Simulation summary

1. 3C-silicon carbide, Sb atom occupying a Si lattice site, q = +1, defect density 1×10²⁰ cm⁻³, without phonon-carrier scattering: HSE06 (partly with r2SCAN force constants) + T-matrix and Boltzmann transport (remark: the same calculation in r2SCAN missed its lab check on dopants that give free carriers; from a small supercell, whose images affect the defect strongly) average phonon-defect scattering rate at 2 THz due to the mass difference only 0.96 ns⁻¹, average phonon-defect scattering rate at 3 THz due to the mass difference only 7.8 ns⁻¹, average phonon-defect scattering rate at 4 THz due to the mass difference only 59 ns⁻¹, average phonon-defect scattering rate at 6 THz due to the mass difference only 310 ns⁻¹, average phonon-defect scattering rate at 8 THz due to the mass difference only 81 ns⁻¹, average phonon-defect scattering rate at 12 THz due to the mass difference only 60 ns⁻¹